Calculated properties

* reaction Co(tmeda)Cl2* + H* → Co(tmeda)Cl* + HCl* on Al/Co-terminated CoAl(110), tmeda: tetramethylethylenediamine: rev-vdW-DF2 (remark: this method puts whole depositions too far uphill) reaction energy (each species adsorbed separately) 1.06 eV
* HCl adsorbate on a tetragonal MoSi2(112) slab with Si termination and a pre-existing O adlayer of 14.5 atoms nm⁻², lateral cell area: 1.24 nm²: r2SCAN+rVV10//rev-vdW-DF2 (remark: the same calculation in rev-vdW-DF2 missed its lab check on clean surfaces; the surface itself rearranges; the layer has a lower arrangement that the search missed; may include a further rebuilding of the surface) adsorption energy (negative if bound) -0.32 eV, change in adsorption energy from the clean surface (positive if weaker) -0.03 eV
* iPrOH adsorbed on bare α-Al2O3(0001), coverage 0.73 per nm², intact: ωB97M-V//r2SCAN+rVV10 adsorption energy (negative if bound) -1.84 eV
* interstitial fluorine in low-density amorphous InGaZnO4 (5.24 g/cm³), site where it relaxes to a fluoride ion in charge state -1, F coordinated to two Zn atoms at 1.96 and 2.07 Å, EF at the CBM, relative to ½F2: DD-PBE0 (remark: a learned potential made the glass; not checked against measurements; one site in one model) formation energy (charge -1) -3.96 eV
* SiO2(101) (α-cristobalite, 4.9 Si-H/nm²), MoOCl4 adsorbed, slab cell with a surface area of 1.63 nm²: optB88-vdW//r2SCAN+rVV10 (remark: not checked against measurements) molecular adsorption energy (negative if bound) -0.63 eV
* hydroxylated m-HfO2(-111) (2.3 terminal OH and 2.3 μ-OH per nm²), band of the antisymmetric Hf-O stretch of O bonded to three Hf (mixed with the bend of OH bonded to two Hf; skeletal bend at Hf bonded to seven O; one mode per cell) at the reacting site after the step O-HfCl3* + H2O → O-HfCl2(OH)* + HCl (earlier: HfCl4 binds at O-H and loses Cl as HCl), A_cell = 1.3 nm²: rev-vdW-DF2 (remark: such values missed their lab check in r2SCAN+rVV10; the product may have lower forms) harmonic wavenumber 690 cm-1
* gas-phase reaction Ge(OEt)2 → Ge(OEt) + OEt: a collision-limit estimate on CCSD(T)//PBE0-D3(BJ) (remark: not checked against measurements) log10 of an upper bound on the high-pressure rate constant in s⁻¹ (200 °C) -23.2, log10 of an upper bound on the high-pressure rate constant in s⁻¹ (300 °C) -15.7, log10 of an upper bound on the high-pressure rate constant in s⁻¹ (400 °C) -10.4
* the first intermediate in the aqueous cleavage of the Si-N bond of Si(NH2)F2-NH2 (a cluster model of silicon nitride) by H3PO4, 3 further explicit waters, etchant at 1 mol/L, associative path; at this point: adduct: B3LYP-D4/C-PCM Si-N distance (bond to the leaving group) 1.678 Å, Si-O distance (new bond) 1.921 Å, angle between the new bond and the bond to the leaving group 90 degrees
* h-BN [P63/mmc], interstitial Ni: r2SCAN+rVV10 with HSE06 band edges (remark: a lower state may be missing; less sure for a partly filled d or f shell; the host's gap may be too narrow) transition level above valence band (+1/0) 2.44 eV, transition level below conduction band (+1/0) 3.07 eV
* GeO2 model cluster GeCl2(OH)-OGeH3 at the second intermediate of its germanium–oxygen bond cleavage by HCl in aqueous medium, 3 further explicit waters, etchant at 1 mol/L, its parts already together, associative path; at this point: adduct: B3LYP-D4/C-PCM Ge-O distance (bond to the leaving group) 1.963 Å
* Al3Ni5 [Cmmm, #65], off-center O on the Al site, Al at 4j, with b > a: PBEsol (remark: not checked against measurements) formation energy relative to that of O's most stable site (extreme Ni-rich limit, where a native defect costs no energy) 1.57 eV, formation energy relative to that of O's most stable site (extreme Al-rich limit, where a native defect costs no energy) 2.48 eV, formation energy relative to that of O's most stable site (chemical potentials midway between their two extremes) 2.03 eV
* an isolated pair of neutral F and Os atoms, lowest electronic state found, classical scattering by the repulsive part of the potential, by centre-of-mass energy: scalar-relativistic Hartree-Fock (remark: not checked against measurements) momentum-transfer cross section (at 100 eV) 3.00 Å², momentum-transfer cross section (at 300 eV) 1.84 Å², momentum-transfer cross section (at 1000 eV) 0.989 Å², momentum-transfer cross section (at 3000 eV) 0.490 Å²
* He–Y pair (neutral atoms, isolated), putative electronic ground state: scalar-relativistic r2SCAN energy of the next electron configuration found above the lowest (1.3 Å apart) 0.19 eV, energy of the next electron configuration found above the lowest (1.4 Å apart) 0.23 eV, energy of the next electron configuration found above the lowest (1.5 Å apart) 0.27 eV, energy of the next electron configuration found above the lowest (1.6 Å apart) 0.29 eV, energy of the next electron configuration found above the lowest (1.8 Å apart) 0.35 eV, energy of the next electron configuration found above the lowest (2 Å apart) 0.37 eV
* gaseous Fe(C4H6)(CO)2⁺, doublet, cation of: (butadiene)dicarbonyliron: PBE0-D3(BJ)//ωB97X-D3(BJ) (remark: a ground state's spin is unsure) electronic energy of the quartet relative to the doublet 0.17 eV
* single N-for-O substitution in an amorphous oxide with cation composition In:Ga:Zn = 2:1:1, O site, d(O–In) = 2.10, 2.17, 2.19, 2.38 Å in the pristine structure: HSE06 (remark: a learned potential made the glass; not checked against measurements, and a related check on crystals missed; a single hole may be bound too weakly; one site in one model) transition level below conduction band (0/-1) 1.10 eV, transition level above valence band (0/-1) 1.36 eV
* Ta_2 cluster on Si(111):H with each top-layer Si atom bonded to one H, putative ground state, reactive adsorption included: r2SCAN+rVV10 (remark: this method missed its lab check; it reacts with the surface, and a lower structure may well be missing) binding energy per atom against isolated adatoms (positive if bound) 0.77 eV, energy per atom relative to the bulk metal 2.79 eV, binding energy per atom against free atoms (positive if bound) 5.51 eV
* CCHCO adsorbed on Cu(111): rev-vdW-DF2 (remark: this method missed its lab check) formation energy (against CH4(g), H2O(g) and H2(g)) 6.10 eV
* the gas-phase dissociation Fe(CO)3(CNMe) → Fe(CO)3 + CNMe, CNMe: methyl isocyanide: B2GP-PLYP-D3(BJ)//ωB97X-D3(BJ) (remark: not checked against measurements; a ground state's spin is unsure; spin-contaminated) bond dissociation energy at 0 K 1.45 eV
* wurtzite-structure GaN containing 4.17 at.% lithium and 8.33 at.% zirconium relative to total cations, stress-free, Ga42Zr4Li2N48 SQS supercell, one configuration: r2SCAN+rVV10 (remark: not checked against measurements) lattice constant a 3.216 Å, lattice constant c 5.196 Å
* single Cu adatom on a 1-ML pseudomorphic Pd overlayer on W(110): RPBE (remark: not checked against measurements; the added element's arrangement is assumed) hopping diffusion barrier in the easiest direction 0.209 eV
* a-InGaZnO (In:Ga:Zn = 1:4:1), O atom (bonded to 1 Ga and 3 Zn; 3.22 Å from the defect) at an O vacancy holding two H (charge +2; as one H on metal and a hydroxyl; the missing O was bonded to 1 In and 2 Ga; nearest metals Ga at 1.6 Å, Ga at 2.0 Å, In at 2.6 Å, Ga at 3.2 Å and Ga at 3.3 Å): r2SCAN (remark: such values missed their lab check; a learned potential made the glass) quadrupole coupling C_Q of ¹⁷O -2.15 MHz, field-gradient asymmetry η 0.53
* IrF5 adsorbed on Si-terminated IrSi(011) (axes b < a < c): rev-vdW-DF2 (remark: this method missed its lab check on binding energies; some starts fell apart, so it may be short-lived) harmonic free energy of adsorption at 10 Pa (200 °C) -4.26 eV, harmonic free energy of adsorption at 10 Pa (300 °C) -3.96 eV, harmonic free energy of adsorption at 10 Pa (400 °C) -3.67 eV
* (110)-oriented SrTiO3/BaZrO3 perovskite superlattice, 3 and 1 cation planes in turn, stress-free, space group Pmc21, pseudocubic axes a ≤ b: PBEsol on r2SCAN+rVV10 geometries (remark: not checked against measurements) mean Born effective charge of O along a -3.10 e, mean Born effective charge of O along b -3.10 e, mean Born effective charge of O along c -2.78 e
* zinc-blende CdS [F-43m, #216], point defect Ru_Cd: r2SCAN with HSE06 band edges (remark: less sure for a partly filled d or f shell) transition level above valence band (+2/+1) 0.84 eV, transition level below conduction band (+2/+1) 1.27 eV, transition level above valence band (+1/0) 1.36 eV, transition level below conduction band (+1/0) 0.75 eV
* hydroxylated anatase TiO2(001) surface with a terminal OH density of 4.7 nm⁻², reaction O-Ti(NMe2)3* + H2O → O-Ti(NMe2)2(OH)* + HNMe2 (co-reactant's ligand exchange; following O-H* + Ti(NMe2)4 → O-Ti(NMe2)3* + HNMe2; the grafted Ti is bonded to one O of the surface), lateral cell area of 1.28 nm²: rev-vdW-DF2//r2SCAN+rVV10 (remark: not checked against measurements) adsorption energy before reaction (negative if bound) -0.63 eV, reaction energy (from the separated reactants to the separated products) -0.41 eV, reaction energy (from the separated reactants to the separated products, at the best site found) -0.57 eV, reaction energy (from the separated reactants to the adsorbed products, before desorption) -0.66 eV, desorption energy of the gaseous product 0.24 eV
* a-In-Zn-O (cation ratio In:Zn = 1:3), O atom (bonded to 1 In and 3 Zn; 1.85 Å from the defect) at interstitial H (charge -1; as a hydroxyl; nearest metals Zn at 2.2 Å, Zn at 2.4 Å, Zn at 2.4 Å, In at 2.6 Å and Zn at 2.7 Å): r2SCAN (remark: such values missed their lab check; a learned potential made the glass; it may ionize in a larger cell; metals trap two of the electrons, and in HSE06 such forms are almost never as stable as charge +1; includes a lasting rearrangement of the glass) quadrupole coupling C_Q of ¹⁷O 3.13 MHz, field-gradient asymmetry η 0.71
* a-InGaZnO (In:Ga:Zn = 2:1:2), O atom (neighbours Ga at 1.83 Å (which has 4 O), Ga at 1.86 Å (5 O), Zn at 2.11 Å (5 O); 3.39 Å from the defect) at an O vacancy (charge 0; the missing O was bonded to 2 In and 2 Zn; nearest metals In at 2.0 Å, In at 2.2 Å, Zn at 2.6 Å, Zn at 3.1 Å and In at 3.7 Å): HSE06 on r2SCAN geometries (remark: such values missed their lab check; a learned potential made the glass; it may ionize in a larger cell) quadrupole coupling C_Q of ¹⁷O 3.78 MHz, field-gradient asymmetry η 0.39
* NH3* → NH2* + H* on Cp-precovered Ru(0001) (1.3 Cp/nm²), lateral cell area: 1.59 nm²: harmonic transition-state theory on rev-vdW-DF2 (remark: this method missed its lab check on clean surfaces' barriers; any barrier to entering the layer is left out) log10 of the reaction probability per collision from the gas (300 °C, if the layer doesn't block it) -2.8
* TiN(100) (clean surface), reaction [C6H5N]H* + Mo(NtBu)2(NMe2)2 → [C6H5N]Mo(NtBu)2(NMe2)* + HNMe2 (Mo(NtBu)2(NMe2)2 = bis(tert-butylimido)bis(dimethylamido)molybdenum) at a full inhibitor layer of aniline (bound by aniline → C6H6N* + ½ H2; 4.5 per nm²), less one molecule per cell,, A = 1.78 nm², P = 10 Pa: transition-state theory on rev-vdW-DF2//r2SCAN+rVV10 (remark: not checked against measurements; an unconfirmed saddle; with estimated vibrations) log10 of the net rate per site in s⁻¹, ignoring competing reactions (150 °C) -23.8, log10 of the net rate per site in s⁻¹, ignoring competing reactions (250 °C) -19.8, log10 of the net rate per site in s⁻¹, ignoring competing reactions (350 °C) -17.1
* bond cleavage in gaseous SiHFI2⁻ yielding SiFI2⁻ and a neutral H atom: ωB97M-V//ωB97X-D3(BJ) (remark: not checked against measurements) dissociation energy at 0 K 1.66 eV
* β-Ga2O3 [C2/m, #12], point defect Sn_Ga, direction-averaged, octahedral Ga position, defect charge +1, carrier scattering of phonons omitted: HSE06 (partly with r2SCAN force constants) + T-matrix and Boltzmann transport (remark: the same calculation in r2SCAN missed its lab check on dopants that give free carriers; the defect's scattering is probably a little low) lattice thermal conductivity at 300 K (1e17 defects/cm³) 16.2 W/(m K), lattice thermal conductivity at 300 K (1e18 defects/cm³) 16.2 W/(m K), lattice thermal conductivity at 300 K (1e19 defects/cm³) 16.2 W/(m K), lattice thermal conductivity at 300 K (1e20 defects/cm³) 15.4 W/(m K), lattice thermal conductivity at 300 K (1e21 defects/cm³) 11.8 W/(m K)
* CH3OH* → CH3* + OH* on the Al-terminated γ-TiAl (110) surface: rev-vdW-DF2 (remark: not checked against measurements) reaction energy (each species adsorbed separately) -1.14 eV